According to DFT (r2SCAN), CaGaSn2 in P4/mmm, tetragonal has a mean Bader basin volume (Ca) of 14.0 Å³, a mean Bader basin volume (Ga) of 24.4 Å³ and a mean Bader basin volume (Sn) of 29.9 Å³.
According to DFT (r2SCAN), Sr2Mg3ZnGe4 in P-4m2, tetragonal has a mean Bader basin volume (Sr) of 20.5 Å³, a mean Bader basin volume (Mg) of 7.0 Å³, a mean Bader basin volume (Zn) of 19.2 Å³ and a mean Bader basin volume (Ge) of 36.1 Å³.
At the DFT (r2SCAN) level, CrMn2Ru5 in Cm, monoclinic shows a mean Bader basin volume (Cr) of 10.1 Å³, a mean Bader basin volume (Mn) of 10.5 Å³ and a mean Bader basin volume (Ru) of 15.3 Å³.
According to DFT (r2SCAN), Pd8Ge2P in C2/m, monoclinic has a mean Bader basin volume (Pd) of 15.7 Å³, a mean Bader basin volume (Ge) of 12.6 Å³ and a mean Bader basin volume (P) of 12.5 Å³.
At the DFT (r2SCAN) level, Nb2Co2AlSb in I-42d, tetragonal shows a mean Bader basin volume (Nb) of 15.4 Å³, a mean Bader basin volume (Co) of 18.8 Å³, a mean Bader basin volume (Al) of 8.3 Å³ and a mean Bader basin volume (Sb) of 22.3 Å³.
At the DFT (r2SCAN) level, LaYRhPd in Amm2, orthorhombic shows a mean Bader basin volume (La) of 22.1 Å³, a mean Bader basin volume (Y) of 16.3 Å³, a mean Bader basin volume (Rh) of 27.4 Å³ and a mean Bader basin volume (Pd) of 26.3 Å³.
At the r²SCAN+rVV10 level, Rb2Na3InBr6 in C2/m, monoclinic shows a mean Bader basin volume (Rb) of 28.0 Å³, a mean Bader basin volume (Na) of 9.9 Å³, a mean Bader basin volume (In) of 32.3 Å³ and a mean Bader basin volume (Br) of 43.3 Å³.
According to DFT (r2SCAN), SrAl2Sn2 in I4/mmm, tetragonal has a mean Bader basin volume (Sr) of 22.0 Å³, a mean Bader basin volume (Al) of 15.1 Å³ and a mean Bader basin volume (Sn) of 41.2 Å³.
At the DFT (r2SCAN) level, kilchoanite (Ca3Si2O7) shows a mean Bader basin volume (Ca) of 12.2 Å³, a mean Bader basin volume (Si) of 2.9 Å³ and a mean Bader basin volume (O) of 16.8 Å³.
According to r²SCAN+rVV10, La4BiAs2P in P2/m has a mean Bader basin volume (La) of 23.4 Å³, a mean Bader basin volume (Bi) of 42.7 Å³, a mean Bader basin volume (As) of 36.5 Å³ and a mean Bader basin volume (P) of 35.7 Å³.
According to r²SCAN+rVV10, C8H14N4NiO8 in C2/c, monoclinic has a mean Bader basin volume (Ni) of 9.0 Å³, a mean Bader basin volume (C) of 7.4 Å³, a mean Bader basin volume (O) of 15.3 Å³, a mean Bader basin volume (N) of 12.8 Å³ and a mean Bader basin volume (H) of 2.7 Å³.
At the DFT (r2SCAN) level, Ac2O2Se in P-3m1, trigonal shows a mean Bader basin volume (Ac) of 23.5 Å³, a mean Bader basin volume (O) of 16.7 Å³ and a mean Bader basin volume (Se) of 35.3 Å³.
At the DFT (r2SCAN) level, BaGeTeO6 in P312, trigonal shows a mean Bader basin volume (Ba) of 25.9 Å³, a mean Bader basin volume (Ge) of 6.2 Å³, a mean Bader basin volume (Te) of 8.7 Å³ and a mean Bader basin volume (O) of 15.2 Å³.
At the DFT (r2SCAN) level, Sc3Co2In3 in P-62m, hexagonal shows a mean Bader basin volume (Sc) of 11.7 Å³, a mean Bader basin volume (Co) of 20.4 Å³ and a mean Bader basin volume (In) of 25.9 Å³.
At the r²SCAN+U level, Ba8Fe8O21 in P1, triclinic shows a mean Bader basin volume (Ba) of 22.3 Å³, a mean Bader basin volume (Fe) of 8.7 Å³ and a mean Bader basin volume (O) of 13.5 Å³.
According to r²SCAN+rVV10, NaLaCl4 in C2/c, monoclinic has a mean Bader basin volume (Na) of 9.0 Å³, a mean Bader basin volume (La) of 20.1 Å³ and a mean Bader basin volume (Cl) of 31.3 Å³.
At the r²SCAN+rVV10 level, Ca3BiP in Pmmn shows a mean Bader basin volume (Ca) of 15.8 Å³, a mean Bader basin volume (Bi) of 57.7 Å³ and a mean Bader basin volume (P) of 41.2 Å³.
According to DFT (r2SCAN), Mg5Ga2Sn2 in Cmce, orthorhombic has a mean Bader basin volume (Mg) of 7.6 Å³, a mean Bader basin volume (Ga) of 37.1 Å³ and a mean Bader basin volume (Sn) of 42.5 Å³.
At the r²SCAN+rVV10 level, Rb6ZnTe4 in P63mc, hexagonal shows a mean Bader basin volume (Rb) of 31.2 Å³, a mean Bader basin volume (Zn) of 17.3 Å³ and a mean Bader basin volume (Te) of 59.3 Å³.
At the DFT (r2SCAN) level, Hf2VAl in P4/mmm shows a mean Bader basin volume (Hf) of 18.3 Å³, a mean Bader basin volume (V) of 16.9 Å³ and a mean Bader basin volume (Al) of 20.8 Å³.
According to DFT (r2SCAN), Li4GdOsO6 in C2, monoclinic has a mean Bader basin volume (Li) of 3.2 Å³, a mean Bader basin volume (Gd) of 14.0 Å³, a mean Bader basin volume (Os) of 10.8 Å³ and a mean Bader basin volume (O) of 14.8 Å³.
At the DFT (r2SCAN) level, Sc2Pd3Ga2 in C2/m, monoclinic shows a mean Bader basin volume (Sc) of 11.2 Å³, a mean Bader basin volume (Pd) of 21.4 Å³ and a mean Bader basin volume (Ga) of 16.6 Å³.
At the r²SCAN+rVV10 level, BaSn2Bi3 in Pmmn, orthorhombic shows a mean Bader basin volume (Ba) of 27.9 Å³, a mean Bader basin volume (Sn) of 33.0 Å³ and a mean Bader basin volume (Bi) of 37.7 Å³.
At the DFT (r2SCAN) level, AgGaCr2O8·2H2O in P-1, triclinic shows a mean Bader basin volume (Ag) of 18.0 Å³, a mean Bader basin volume (Ga) of 6.8 Å³, a mean Bader basin volume (Cr) of 7.0 Å³, a mean Bader basin volume (O) of 14.4 Å³ and a mean Bader basin volume (H) of 1.5 Å³.
According to r²SCAN+rVV10, RbCuS in Pnma, orthorhombic has a mean Bader basin volume (Rb) of 30.8 Å³, a mean Bader basin volume (Cu) of 24.7 Å³ and a mean Bader basin volume (S) of 35.3 Å³.
According to DFT (r2SCAN), SrCaGaSn in Amm2, orthorhombic has a mean Bader basin volume (Sr) of 22.0 Å³, a mean Bader basin volume (Ca) of 16.9 Å³, a mean Bader basin volume (Ga) of 38.1 Å³ and a mean Bader basin volume (Sn) of 45.9 Å³.
According to r²SCAN+U, ZnUSbO6 in P-31c, trigonal has a mean Bader basin volume (Zn) of 8.6 Å³, a mean Bader basin volume (U) of 15.5 Å³, a mean Bader basin volume (Sb) of 8.8 Å³ and a mean Bader basin volume (O) of 13.0 Å³.
At the r²SCAN+rVV10 level, RbNI in P21/c shows a mean Bader basin volume (Rb) of 30.4 Å³, a mean Bader basin volume (N) of 18.4 Å³ and a mean Bader basin volume (I) of 63.8 Å³.
According to DFT (r2SCAN), VMn2Al3 in P4mm, tetragonal has a mean Bader basin volume (V) of 12.5 Å³, a mean Bader basin volume (Mn) of 16.4 Å³ and a mean Bader basin volume (Al) of 13.2 Å³.
At the DFT (r2SCAN) level, Zr3Rh2IrAl3 in P-62m, hexagonal shows a mean Bader basin volume (Zr) of 14.0 Å³, a mean Bader basin volume (Rh) of 27.1 Å³, a mean Bader basin volume (Ir) of 32.5 Å³ and a mean Bader basin volume (Al) of 8.8 Å³.
At the r²SCAN+rVV10 level, Rb3H2I in P-3m1, trigonal shows a mean Bader basin volume (Rb) of 32.1 Å³, a mean Bader basin volume (H) of 23.9 Å³ and a mean Bader basin volume (I) of 56.6 Å³.
At the DFT (r2SCAN) level, Bi2O(PO4) in C2/c, monoclinic shows a mean Bader basin volume (Bi) of 24.4 Å³, a mean Bader basin volume (P) of 2.9 Å³ and a mean Bader basin volume (O) of 16.4 Å³.